Relaxed structures from a DFT study of Ge on Ga's site next to Mg on Ga's site in Ga2O3 (C2/m)

They can include metastable forms and reference structures, such as a clean host or a free molecule. Learned potentials proposed many of the starting structures, and made any amorphous part.

A periodic cell (Ga66GeMgO102, charge +1, net moment 1 μB), relaxed in HSEsol:
170
Lattice="-3.3306 -4.5281 -11.1936 -1.3762 -12.0749 5.5968 -10.7897 6.0374 -5.5968" pbc="T T T"
Ga -13.423 1.512 -15.14
O -12.976 -4.529 -13.373
O -12.959 -1.509 -13.377
O -12.968 1.512 -13.377
Ga -10.104 -3.008 -12.841
Ga -10.103 0.004 -12.844
O -9.116 -1.504 -12.554
O -9.12 -4.523 -12.546
Ga -13.335 -6.043 -12.216
Ga -13.312 -3.019 -12.231
Ga -13.304 0 -12.233
O -5.349 -4.532 -11.563
O -11.472 -5.965 -11.538
O -11.433 -3.005 -11.549
O -11.432 0.008 -11.548
O -13.566 -7.538 -10.888
O -7.352 -6.031 -10.852
O -13.488 -4.515 -10.821
O -7.395 -3.023 -10.84
O -13.471 -1.507 -10.84
Ga -11.608 -10.557 -10.152
Mg -11.67 -7.562 -10.203
Ga -5.487 -6.031 -10.155
Ga -11.603 -4.515 -10.18
Ga -5.529 -3.019 -10.157
Ga -11.6 -1.504 -10.162
Ga -11.601 1.499 -10.153
O -9.601 -7.541 -10.044
O -3.612 -6.041 -9.826
O -9.7 -4.529 -9.825
O -9.705 -1.501 -9.827
O -9.708 1.513 -9.818
Ga -8.667 -9.103 -9.57
Ga -8.652 -5.99 -9.568
Ga -8.724 -3.007 -9.548
Ga -8.718 0.006 -9.537
O -11.932 -12.084 -9.008
O -11.939 -9.102 -8.987
O -5.87 -7.541 -9.01
O -5.881 -4.533 -9.003
O -11.933 -3.018 -9.011
O -5.889 -1.514 -9.003
O -11.953 -0.003 -9.001
O -11.954 3.006 -8.994
O -11.936 -5.986 -8.924
O -8.262 -12.066 -7.786
O -8.327 -9.019 -7.796
O -8.307 -6.046 -7.793
O -8.292 -3.036 -7.774
O -8.256 -0.01 -7.775
Ga -11.515 -9.078 -7.256
Ga -5.391 -7.539 -7.251
Ge -11.493 -6.022 -7.261
Ga -11.512 -3.009 -7.252
Ga -5.409 -13.576 -7.236
Ga -5.414 -10.552 -7.247
Ga -5.389 -4.525 -7.248
Ga -5.417 -1.511 -7.247
Ga -11.475 -0.01 -7.244
Ga -11.455 3.007 -7.242
O -4.438 -12.06 -6.971
O -4.42 -9.051 -6.959
O -10.547 -7.485 -7.021
O -4.41 -6.033 -6.96
O -10.543 -4.576 -6.957
O -10.502 -1.528 -6.952
O -10.487 1.494 -6.952
O -10.495 4.528 -6.977
O -10.502 -10.558 -6.929
O -4.422 -3.011 -6.939
Ga -8.601 -13.581 -6.639
Ga -8.615 -10.563 -6.634
Ga -8.588 -7.536 -6.611
Ga -8.582 -4.529 -6.616
Ga -2.52 -3.016 -6.646
Ga -8.608 -1.512 -6.624
Ga -8.595 1.507 -6.629
O -6.752 -10.538 -5.963
O -6.729 -7.533 -5.961
O -12.764 -6.041 -6.035
O -6.723 -4.537 -5.952
O -6.74 -13.58 -5.947
O -12.814 -9.045 -5.944
O -6.735 -1.526 -5.94
O -6.732 1.5 -5.95
O -8.785 -9.023 -5.257
O -8.773 -12.067 -5.24
O -8.775 -6.028 -5.247
O -2.681 -4.52 -5.24
O -8.774 -3.04 -5.237
O -2.668 -1.489 -5.248
O -8.763 -0.02 -5.226
O -8.766 3.011 -5.243
Ga -6.916 -12.072 -4.554
Ga -6.9 -9.05 -4.561
Ga -6.878 -6.036 -4.551
Ga -6.891 -3.017 -4.56
Ga -6.892 -0.003 -4.55
Ga -6.891 3.017 -4.562
Ga -12.979 -7.58 -4.544
O -11.08 -7.548 -4.278
O -11.089 -4.524 -4.259
O -5.021 -15.105 -4.224
O -5.031 -12.064 -4.226
O -5.011 -9.048 -4.234
O -4.99 -6.04 -4.237
O -5.001 -3.019 -4.202
O -11.091 -1.508 -4.236
O -4.994 -0.005 -4.241
O -11.072 1.51 -4.231
Ga -4.045 -13.583 -3.971
Ga -4.034 -10.562 -3.951
Ga -4.007 -7.551 -3.953
Ga -4.009 -4.531 -3.956
Ga -4.009 -1.51 -3.962
Ga -10.098 -9.054 -3.943
Ga -10.11 -6.035 -3.945
Ga -10.106 -3.015 -3.94
Ga -10.096 -0.004 -3.938
Ga -10.081 3.017 -3.944
O -7.267 -10.554 -3.415
O -7.245 -7.538 -3.412
O -7.202 -4.516 -3.396
O -7.208 -1.527 -3.383
O -7.235 1.504 -3.407
O -3.567 -13.58 -2.203
O -3.56 -10.567 -2.191
O -9.636 -9.055 -2.187
O -3.538 -7.553 -2.192
O -9.652 -6.038 -2.196
O -3.596 -4.512 -2.181
O -9.624 -3.014 -2.192
O -3.59 -1.527 -2.187
O -3.541 1.508 -2.195
Ga -6.795 -10.562 -1.656
Ga -6.78 -7.555 -1.646
Ga -6.823 -4.573 -1.625
Ga -6.832 -1.466 -1.612
O -5.814 -12.074 -1.367
O -5.793 -9.064 -1.368
O -5.784 -6.047 -1.366
O -11.889 -4.528 -1.393
Ga -3.928 -12.076 -1.062
O -5.863 -3.017 -1.112
Ga -3.901 -9.059 -1.043
Ga -9.974 -7.541 -1.033
Ga -3.888 -6.048 -1.047
Ga -9.996 -4.521 -1.029
Ga -3.839 -3.02 -1.019
Ga -3.889 0.007 -1.048
O -2.027 -9.067 -0.353
O -8.105 -7.561 -0.356
O -2.018 -6.041 -0.361
O -8.142 -4.599 -0.38
O -1.995 -3.022 -0.355
O -4.041 -10.593 0.349
O -4.058 -7.555 0.349
O -4.026 -4.533 0.343
O -10.16 -6.052 0.352
Ga -2.194 -7.535 1.043
Ga -2.162 -4.527 1.04
Ga -2.194 -10.536 1.06
O -6.358 -6.045 1.347
O -6.365 -9.07 1.353
Ga -5.382 -10.575 1.64
Ga -5.388 -7.562 1.644
O -2.515 -12.083 2.154
O -2.55 -9.042 2.193
O -2.555 -6.022 2.185
Ga -2.069 -12.078 3.933

A periodic cell (Ga66GeMgO102), relaxed in HSEsol:
170
Lattice="-3.3306 -4.5281 -11.1936 -1.3762 -12.0749 5.5968 -10.7897 6.0374 -5.5968" pbc="T T T"
Ga -13.422 1.509 -15.143
O -12.982 -4.526 -13.378
O -12.969 -1.511 -13.38
O -12.979 1.505 -13.376
Ga -10.101 -3.016 -12.846
Ga -10.099 0.005 -12.848
O -9.114 -4.524 -12.561
O -9.115 -1.506 -12.556
Ga -13.307 -6.048 -12.216
Ga -13.312 -3.022 -12.231
Ga -13.308 -0.003 -12.231
O -11.446 -5.966 -11.553
O -5.346 -4.525 -11.558
O -11.431 -3.003 -11.554
O -11.431 0.004 -11.552
O -13.532 -7.539 -10.889
O -7.379 -6.027 -10.849
O -13.479 -4.515 -10.825
O -7.389 -3.018 -10.841
O -13.472 -1.507 -10.838
Ga -11.604 -10.551 -10.154
Mg -11.6 -7.568 -10.181
Ga -5.515 -6.034 -10.161
Ga -11.59 -4.527 -10.185
Ga -5.516 -3.019 -10.159
Ga -11.594 -1.51 -10.166
Ga -11.601 1.497 -10.156
O -9.662 -7.541 -9.799
O -3.625 -6.038 -9.829
O -9.701 -4.536 -9.816
O -9.699 -1.511 -9.831
O -9.707 1.507 -9.822
Ga -8.719 -3.024 -9.55
Ga -8.718 -9.047 -9.545
Ga -8.702 -6.048 -9.549
Ga -8.718 -0.001 -9.542
O -11.937 -12.087 -9.009
O -12.004 -9.123 -8.982
O -5.875 -7.54 -9.004
O -5.869 -4.526 -9.006
O -11.935 -3.021 -9.016
O -5.879 -1.511 -9.006
O -11.944 -0.009 -9.007
O -11.953 3.003 -9
O -11.982 -5.972 -8.914
O -8.258 -12.071 -7.781
O -8.28 -9.046 -7.767
O -8.266 -6.028 -7.77
O -8.289 -3.032 -7.778
O -8.265 -0.006 -7.778
Ga -11.517 -9.077 -7.269
Ge -11.492 -6.027 -7.266
Ga -11.51 -3.015 -7.257
Ga -5.393 -13.579 -7.234
Ga -5.407 -10.559 -7.243
Ga -5.398 -7.542 -7.247
Ga -5.389 -4.525 -7.249
Ga -5.412 -1.51 -7.248
Ga -11.486 -0.01 -7.245
Ga -11.49 3.007 -7.237
O -4.421 -12.063 -6.968
O -4.421 -9.051 -6.954
O -10.557 -7.488 -6.983
O -4.414 -6.036 -6.956
O -10.54 -4.58 -6.961
O -4.415 -3.011 -6.955
O -10.506 -1.528 -6.956
O -10.504 1.498 -6.957
O -10.508 4.519 -6.975
O -10.499 -10.556 -6.932
Ga -8.598 -13.584 -6.637
Ga -8.605 -10.563 -6.631
Ga -8.581 -7.538 -6.629
Ga -8.57 -4.531 -6.619
Ga -2.518 -3.018 -6.646
Ga -8.608 -1.513 -6.628
Ga -8.609 1.507 -6.628
O -12.762 -6.036 -6.032
O -6.715 -4.527 -5.95
O -6.737 -1.518 -5.952
O -6.736 1.502 -5.951
O -6.728 -13.58 -5.948
O -6.736 -10.554 -5.948
O -12.814 -9.049 -5.945
O -6.723 -7.538 -5.947
O -8.767 -12.07 -5.239
O -8.779 -9.03 -5.244
O -8.775 -6.036 -5.245
O -2.681 -4.524 -5.241
O -8.774 -3.037 -5.248
O -2.665 -1.485 -5.248
O -8.775 -0.009 -5.237
O -8.775 3.009 -5.241
Ga -6.899 -12.073 -4.555
Ga -6.897 -9.051 -4.556
Ga -6.897 -0.002 -4.555
Ga -6.892 3.019 -4.563
Ga -12.977 -7.58 -4.544
Ga -6.883 -6.037 -4.549
Ga -6.886 -3.016 -4.55
O -11.083 -7.551 -4.263
O -11.082 -4.525 -4.261
O -5.005 -15.098 -4.228
O -5.011 -12.071 -4.222
O -5.003 -9.05 -4.228
O -4.989 -6.037 -4.233
O -4.986 -3.015 -4.241
O -11.086 -1.511 -4.24
O -4.994 -0.002 -4.243
O -11.089 1.511 -4.234
Ga -4.009 -13.585 -3.972
Ga -4.005 -1.506 -3.953
Ga -4.021 -10.563 -3.949
Ga -10.099 -9.058 -3.943
Ga -4.007 -7.547 -3.946
Ga -10.105 -6.038 -3.946
Ga -4.007 -4.527 -3.946
Ga -10.096 -3.017 -3.945
Ga -10.105 0.001 -3.943
Ga -10.099 3.018 -3.947
O -7.257 -10.558 -3.41
O -7.242 -7.543 -3.407
O -7.228 -4.529 -3.414
O -7.235 -1.51 -3.408
O -7.236 1.508 -3.411
O -3.563 -13.579 -2.196
O -3.566 -10.562 -2.184
O -9.642 -9.059 -2.185
O -3.537 -7.551 -2.186
O -9.658 -6.046 -2.195
O -3.545 -4.526 -2.187
O -9.618 -3.017 -2.198
O -3.538 -1.511 -2.194
O -3.537 1.509 -2.192
Ga -6.792 -10.559 -1.651
Ga -6.782 -7.544 -1.642
Ga -6.786 -4.537 -1.642
Ga -6.791 -1.501 -1.634
O -5.811 -12.072 -1.363
O -5.796 -9.058 -1.362
O -5.781 -6.043 -1.373
O -11.877 -4.532 -1.39
O -5.802 -3.017 -1.366
Ga -3.924 -12.075 -1.058
Ga -3.903 -9.053 -1.037
Ga -9.984 -7.545 -1.032
Ga -3.895 -6.036 -1.038
Ga -9.971 -4.522 -1.027
Ga -3.906 -3.018 -1.038
Ga -3.891 -0.001 -1.042
O -2.023 -9.068 -0.354
O -8.109 -7.566 -0.355
O -2.022 -6.046 -0.354
O -8.118 -4.603 -0.389
O -2.026 -3.021 -0.351
O -10.161 -6.061 0.346
O -4.041 -10.59 0.354
O -4.058 -7.558 0.356
O -4.056 -4.536 0.35
Ga -2.191 -7.534 1.044
Ga -2.194 -4.522 1.038
Ga -2.188 -10.537 1.058
O -6.364 -9.063 1.357
O -6.366 -6.038 1.366
Ga -5.383 -10.57 1.645
Ga -5.39 -7.546 1.65
O -2.506 -12.079 2.154
O -2.537 -9.044 2.196
O -2.544 -6.028 2.19
Ga -2.067 -12.078 3.935
